{"formula": "Na3Ag3As2", "sg": "#166", "xc": "DFT-PBEsol", "remark": "doubtful: the gap is so narrow that the bands may be inverted", "average electron effective mass [mₑ]": 0.17}
{"formula": "CoNi3Fe4", "sg": "#160", "xc": "DFT-PBEsol", "mean atomic volume [Å³ per atom]": 10.8}